First-principles data

Pb2Si3C5 in C2, #5, neutral point defect Va(C) (site 3 of 3), 30-atom supercell, elemental reference states | PET-MAD-S 1.6 (machine-learned potential) | ΔE_f 0.41 eV
willemite-II silicon nitride, neutral point defect Va(Si), 28-atom supercell, N-rich conditions | MACE-MPA-0 (machine-learned potential) | ΔE_f 8.46 eV
In2GaAlO6 in P-6m2, #187, neutral point defect Va(O) (next to 3 Al), 30-atom supercell, elemental reference states | LDA (remark: doubtful: it includes the strain energy of another functional's geometry) | ΔE_f 6.86 eV
Pt8GeSi3 in P2/m, #10, neutral point defect Va(Si) (site 1 of 2), 24-atom supercell, elemental reference states | PET-OMat-S (machine-learned potential) | ΔE_f 2.53 eV
NbMoB4 in P6/mmm, #191, neutral point defect Va(Nb), 24-atom supercell, elemental reference states | MACE-MPA-0 (machine-learned potential) | ΔE_f 2.96 eV
Ca2ZnN2 in I4/mmm, #139, neutral point defect Ca(i), 25-atom supercell, elemental reference states | PET-OMat-S (machine-learned potential) | ΔE_f 2.84 eV
NbPS in Immm, #71, neutral point defect Li(i), 30-atom supercell, elemental reference states | r2SCAN | ΔE_f 0.45 eV
monoclinic niobium ditelluride, neutral point defect Va(Nb) (site 1 of 2), 27-atom supercell, Nb-rich conditions | PBE (remark: doubtful: it includes the strain energy of another functional's geometry) | ΔE_f 2.67 eV
Si2CGe in P3m1, neutral C vacancy, 36-atom cell, from the pure elements | PET-OMat-S (machine-learned potential) | ΔE_f -1.71 eV
AlBN2 in R3m, #160, neutral point defect B(Al), 28-atom supercell, elemental reference states | r2SCAN | ΔE_f 0.32 eV
rhombohedral aluminium carbide, neutral point defect Va(Al) (site 2 of 2), 28-atom supercell, C-rich conditions | PET-OMat-S (machine-learned potential) | ΔE_f 3.97 eV
WMoS4 in P-6m2, #187, neutral point defect Va(Mo), 24-atom supercell, elemental reference states | rev-vdW-DF2 | ΔE_f 6.73 eV